Computed values

N-for-O substitution at the (010)-plane 180° ferroelectric domain wall in o-phase (Pca2_1) HfO2, with the tetragonal pattern kept and the polar layers in register, charge -1, defect at (0.25, 0.25, 0.25) of the non-polar parent's cell, 4-fold O site, one defect per 53 Å² of wall, wall moving with oxygen staying in its cation tetrahedron by LDA on r2SCAN+rVV10 geometries (remark: not checked against measurements; uncorrected for its images' field, which can attract the wall) -> barrier for the wall to step through the defect (easier direction) 0.196 eV, barrier for the wall to step through the defect (harder direction) 0.405 eV, highest overall climb for the wall to pass the defect (easier direction) 0.412 eV, highest overall climb for the wall to pass the defect (harder direction) 0.418 eV
monoclinic hafnium oxide, Ta(i), charge +2, spin 1/2, about C1 symmetry, nucleus: O with 3 Hf at 2.11 to 2.32 Å and 1 Ta at 2.19 Å, 2.19 Å from the atom with the most spin by PBEsol on HSE06 geometries -> isotropic ¹⁷O hyperfine coupling a -2.29 MHz, axial ¹⁷O hyperfine coupling b (A∥ = a + 2b) -2.98 MHz, net spin on the atom (in its Voronoi cell) 0.036 electrons
interstitial H in the subsurface of Si-terminated PtSi(011), axes b < a < c, 1.3 H atoms/nm², most stable site 2.37 to 4.73 Å deep by RPBE on rescaled rev-vdW-DF2 geometries (remark: the same calculation in rev-vdW-DF2 missed its lab check on pure metals) -> absorption energy (H taken from gaseous ½ H2, negative if exothermic) 1.46 eV
amorphous Al2O3 on ZnO(11-20), mean line of the regular Al atoms inside the amorphous Al2O3 in a stack by PBEsol on HSE06 geometries (remark: one small model of the interface; the frozen core made Al's shifts 12% off in test molecules) -> standard deviation over atoms of the initial-state Al 2p shift 0.32 eV
zinc-blende ZnSe in #216, Hf(Zn), with the pure elements as reservoirs by r2SCAN with HSE06 band edges (remark: not checked against measurements) -> formation energy with Fermi level in mid gap 0.06 eV, most stable charge with Fermi level in mid gap 2 e
β-Si3N4 in P63/m, Os on Si's site, net spin 0 μB at charge 0 and 1 μB at charge -1 by DD-r2SCAN -> transition level above valence band (0/-1) 3.93 eV, transition level below conduction band (0/-1) 3.02 eV
gas-phase reaction BiCl2(NEtMe) → BiCl2 + NEtMe by ωB97M-V//PBE0-D3(BJ) (remark: not checked against measurements) -> bond dissociation enthalpy at 298 K 181.5 kJ/mol, Gibbs energy of reaction at 298 K and 1 bar 125 kJ/mol, Gibbs energy of reaction at 500 K and 1 bar 86 kJ/mol, Gibbs energy of reaction at 700 K and 1 bar 47 kJ/mol
amorphous mixed oxide of indium, gallium and zinc in the atomic proportions 2:2:1, O atom (bonded to 2 In and 1 Ga at 1.87 to 2.53 Å), defect-free, quenched sample 5 by HSE06 on r2SCAN geometries (remark: such values missed their lab check; a learned potential made the glass) -> quadrupole coupling C_Q of ¹⁷O 3.65 MHz
gas-phase reaction ReO3Et → ReO3H + C2H4 by r2SCAN-D4//PBE0-D3(BJ) (remark: not checked against measurements) -> activation enthalpy at 298 K (one step) 241.9 kJ/mol
the aqueous cleavage of the Si-O bond of Si(OH)3-OAs(OH)2 (a cluster model of arsenic-doped oxide) by water, 3 further explicit waters, in pure water, associative path by r2SCAN-D4/SMD//B3LYP-D4 (remark: this method missed its lab check; in ωB97M-V/SMD it lies below a neighboring minimum, so is no barrier from that side) -> Gibbs energy of the second transition state relative to the separated reactants (H transfer, 25 °C) 60.0 kJ/mol
gas-phase ion-pair formation e⁻ + GaMe2(nPr) → GaMe2⁺ + nPr⁻ + e⁻ by PBE0-D3(BJ)//ωB97X-D3(BJ) (remark: not checked against measurements) -> thermochemical threshold energy at 0 K 9.02 eV
surface reaction Al(CH3CH(CH2)CH3)2(ads) + CuCl(ads) → Al(CH3CH(CH2)CH3)2Cl(ads) + Cu(ads) on θ-CuAl2(001) with Al termination by r2SCAN+rVV10//rev-vdW-DF2 (remark: this method puts whole depositions too far uphill; the surface itself rearranges) -> reaction energy (each species adsorbed separately) -0.49 eV
bare Si(100), with buckled dimers (p(2×2)), surface Si atom (bonded to 3 Si, and to W of the adsorbate; 0.1 Å below the adsorbate-free surface's top heavy atom) beside reacted W(CO)6 (split into C5O5W (on Si) and CO (on Si)), coverage 0.85 per nm² by HSE06 ΔSCF on r2SCAN+rVV10 geometries (remark: its lab check passed, but had no case like this; other products may be lower) -> core-level Si 2p3/2 binding energy (from the vacuum level of the adsorbate-free surface, calibrated to one measured line) 104.63 eV, core-level Si 2p3/2 binding-energy shift (relative to the substrate's own line) 0.34 eV
gaseous MoCl2(CO)2, name: dicarbonyldichloromolybdenum by ωB97M-V//ωB97X-D3(BJ) -> change in the cation's energy on relaxing from the neutral's geometry -0.46 eV, change in the anion's energy on relaxing from the neutral's geometry -0.41 eV
amorphous mixed oxide of indium, gallium and zinc in the atomic proportions 5:1:3, In atom (bonded to 5 O; 3.85 Å from the defect) at an O vacancy holding one H (charge +1; as H on metal; the missing O was bonded to 3 In and 1 Zn; nearest metals In at 2.0 Å, In at 2.4 Å, In at 2.5 Å, Zn at 2.9 Å and In at 3.4 Å) by HSE06 on r2SCAN geometries (remark: such values missed their lab check, which had only other elements; a learned potential made the glass; the structure isn't a minimum in HSE06) -> quadrupole coupling C_Q of ¹¹⁵In 268 MHz
gaseous TeO(OH), name: hydroxooxotellurium by ωB97M-V//ωB97X-D3(BJ) -> Te 5p share of the extra electron's orbital in the relaxed anion 55 %, O 2p share of the extra electron's orbital in the relaxed anion 41 %, share of the extra electron's orbital in the relaxed anion that lies outside the free atoms' occupied shells 4 %, root-mean-square radius of the extra electron's orbital in the relaxed anion 1.8 Å
amorphous mixed oxide of indium, gallium and zinc in the atomic proportions 2:1:1, Zn atom (bonded to 4 O at 1.88 to 2.07 Å), defect-free, quenched sample 5 by HSE06 on r2SCAN geometries (remark: such values missed their lab check; a learned potential made the glass) -> quadrupole coupling C_Q of ⁶⁷Zn -26.5 MHz
gas-phase dissociation Ni(EtCp)F⁺ → NiF + EtCp⁺ by ωB97M-V//ωB97X-D3(BJ) (remark: not checked against measurements; spin-contaminated; a ground state's spin is unsure) -> dissociation energy at 0 K 3.21 eV
initially bare amorphous-phase InGaZnO4 after a surface uptake of 6.9 × 10¹⁴ H atoms/cm², reaction 1/2 H2(g) → H(surface), 1.16 nm² cell by rev-vdW-DF2//r2SCAN+rVV10 (remark: not checked against measurements; a rebuilt layer, which a real surface needn't reach; one patch of a glass that a learned potential made) -> mean reaction energy (from zero up to this coverage) -0.51 eV, mean reaction energy (from 5.2 per nm² up to this coverage) -0.28 eV
single Ta atom on freestanding monolayer 1H-WS2 with a V_W defect by RPBE on r2SCAN+rVV10 geometries (remark: the same calculation in r2SCAN+rVV10 missed its lab check) -> binding energy (at its deepest site, against the free atom, positive if bound) 14.19 eV, energy relative to an adatom on the pristine sheet (at its deepest site) -12.65 eV
bare Co(0001), tetrakis(dimethylamido)zirconium adsorbed, 0.84 nm² cell by RPBE//r2SCAN+rVV10 (remark: not checked against measurements; crowded by its periodic images) -> molecular adsorption energy (negative if bound) 0.75 eV
Rh (rhodium) in #225, In(Rh) by LAK + defect scattering theory -> residual resistivity in the dilute limit 3.14 μΩ cm per at.%
gas-phase reaction Mo((CH3)3CN)2(N(CH3)2)2 → MoH((CH3)3CN)2(N(CH3)2) + CH3NCH2 by r2SCAN+rVV10//PBE0-D3(BJ) (remark: the same calculation in ωB97M-V missed its lab check on main-group barriers) -> activation enthalpy at 298 K (one step) 188.6 kJ/mol
bare, unpassivated (110) RuAl, C atom (bonded to H, 2 C and Ru; one of 3 alike) of intact adsorbed (2,4-dimethylpentadienyl)(ethylcyclopentadienyl)ruthenium, coverage 1.00 per nm² by PBEsol ΔSCF on r2SCAN+rVV10 geometries (remark: its lab check passed, but had no case like this; partly dissociated, with a bond stretched by over 18%) -> core-level C 1s binding energy (from the Fermi level, calibrated to one measured line) 284.21 eV
amorphous GaZnO_x (Ga/Zn = 1/1), O atom (bonded to 2 Ga and 1 Zn; 3.85 Å from the defect) at an O vacancy holding two H (charge +2; as one H on metal and a hydroxyl; the missing O was bonded to 2 Ga and 1 Zn; nearest metals Ga at 1.7 Å, Ga at 2.1 Å, Zn at 2.2 Å, Zn at 3.3 Å and Zn at 3.5 Å) by r2SCAN (remark: not checked against measurements; a learned potential made the glass; without the cell's charged background, about 0.2 eV higher per unit of positive charge; with the core hole its sign may differ) -> initial-state O 1s binding-energy shift (relative to its element's mean in the defect-free film) 0.19 eV, initial-state O 1s binding-energy shift (relative to the same atom without the defect) 0.03 eV
gas-phase reaction MoCl5 + B(OH)(OSiH3)2 → Mo(OB(OSiH3)2)Cl4 + HCl, second reactant: a molecular model of boron's hydroxyl; surface modeled: silica by transition-state theory with Eckart tunneling on ωB97M-V//ωB97X-D3(BJ) (remark: not checked against measurements) -> log10 of the rate constant in cm³ molecule⁻¹ s⁻¹ (100 °C, high-pressure limit) -19.4, log10 of the rate constant in cm³ molecule⁻¹ s⁻¹ (200 °C, high-pressure limit) -18.7, log10 of the rate constant in cm³ molecule⁻¹ s⁻¹ (300 °C, high-pressure limit) -18.2, log10 of the rate constant in cm³ molecule⁻¹ s⁻¹ (400 °C, high-pressure limit) -17.8
the gas-phase dissociation RuI → Ru + I by B2GP-PLYP-D3(BJ)//ωB97X-D3(BJ) (remark: not checked against measurements; includes a large, rough spin-orbit shift; an atom's spin-orbit lowering may be too small) -> bond dissociation energy at 0 K 2.62 eV
isolated system of one neutral fluorine atom and one neutral gold atom, lowest electronic state found, relative to the separate atoms by scalar-relativistic CCSD(T) (remark: not checked against measurements) -> interaction energy (1.2 Å apart) 24.19 eV, interaction energy (1.3 Å apart) 12.65 eV, interaction energy (1.4 Å apart) 5.669 eV, interaction energy (1.5 Å apart) 1.551 eV, interaction energy (1.6 Å apart) -0.804 eV, interaction energy (1.8 Å apart) -2.701 eV
W2As3 in #12, r2SCAN structure, axes b < c < a by LAK -> product ρλ of resistivity and mean free path (constant mean free path, from the conductivity's mean over directions) 30.8 ×10⁻¹⁶ Ω m²
4H-silicon carbide, vacancy on the C sublattice, 4H polytype, hexagonal (h) C site, charge +2, no free-carrier scattering, 1e20 defects/cm³ by r2SCAN + T-matrix and Boltzmann transport (remark: this method missed its lab check on dopants that give free carriers; the defect's scattering is probably a little low; a lower structure may have been missed; this charge state may not be the stable one) -> lattice thermal conductivity at 300 K (perpendicular to c) 194 W/(m K), lattice thermal conductivity at 300 K (along c) 169 W/(m K)
HNMe2 adsorbed on Ge(100)-(2×1), with one OH and one H on each dimer, and every OH on the same side of the row, coverage 0.78 per nm², intact by r2SCAN+rVV10 -> net Bader charge on the adsorbate 0.07 e, vacuum level shift on adsorption -0.32 eV
tetragonal germanium dioxide, (V(O)–V(Ge)) defect complex, in its lowest form at each charge by HSE06 (remark: not checked against measurements) -> relaxation volume (charge -2, Fermi level at the valence band top) 7.0 Å³, relaxation volume (charge -2, Fermi level at the conduction band bottom) -9.9 Å³, slope of the formation energy with tensile biaxial strain in the (001) plane (charge -2, Fermi level at the valence band top) -213 meV/%, slope of the formation energy with tensile strain under uniaxial stress along [100] (charge -2, Fermi level at the valence band top) -59 meV/%